Computed values

YMg2Al2 intermetallic (I4/mmm)
functional: DFT-r2SCAN
ε″ (interband, 3 eV): 17
ε″ (interband, 5 eV): 4.1

Hf8Rh3Ag intermetallic (P4/mmm)
functional: DFT-r2SCAN
ε″ (interband, 3 eV): 16
ε″ (interband, 5 eV): 9.0